Simulation summary

| Crystal | Space group | Theory | Photon energy at which the direct absorption coefficient reaches 1 μm⁻¹ [eV] | Theoretical absorption onset relative to the band gap [eV] | Photon energy at which the direct absorption coefficient reaches 10 μm⁻¹ [eV] | Direct absorption coefficient at 589 nm [per μm] | Ideal solar cell efficiency for a 0.5 μm thick absorber with direct absorption only [%] |
|---|---|---|---|---|---|---|---|
| vanadium tetrafluoride (VF4) | #14 | r2SCAN+U+rVV10 shifted to the HSE06 gap | 4.12 | 0.09 | 4.94 | 0.00 | 0.0 |
| ThOsH6 | #166 | r2SCAN shifted to the HSE06 gap | 3.69 | 0.48 | 3.83 | 0.00 | 0.5 |
| Cs2UBr5F | #8 | r2SCAN+U shifted to the HSE06 gap | 4.48 | 1.20 | 5.27 | 0.00 | 0.6 |
| Rb3MgCd2Cl9 | #164 | r2SCAN+rVV10 shifted to the HSE06 gap | 4.55 | 0.41 | 6.63 | 0.00 | 0.0 |
| Ba3P3O10Cl | Pca21 | r2SCAN shifted to the HSE06 gap | 7.68 | 0.64 | 8.23 | 0.00 | 0.0 |
| BiSbO3 | #58 | r2SCAN shifted to the HSE06 gap + spin-orbit coupling | 3.50 | 0.02 | 3.70 | 0.00 | 1.2 |
| Ni2Co(PO4)2 | #4 | r2SCAN+U shifted to the HSE06 gap | 4.87 | 0.13 | 5.59 | 0.00 | 0.0 |
| BaBi2O4 | #12 | r2SCAN+rVV10 shifted to the HSE06 gap | 3.92 | 0.20 | 4.18 | 0.00 | 0.2 |